We ran PET-OMat-S (machine-learned potential) on rock salt scandium monophosphide in #225 and found that its Hill shear modulus is 59.37 GPa, its modulus of elasticity (Hill average) is 146.3 GPa, its elastic stiffness c11 is 207.3 GPa, its elastic stiffness c12 is 33.14 GPa and its elastic stiffness c44 is 45.73 GPa.